Calculations on F substituting for S in NbS in P3m1 (1 in 18) with HSE06 yield a substitutional energy of 0.2 eV.

Calculations on the (10-10) face of trigonal MgSc<sub>2</sub>Pd<sub>3</sub> intermetallic in P-3m1 (t<sub>film</sub> = 4.0 Å) with WC yield a vacuum work function of 3.1 eV.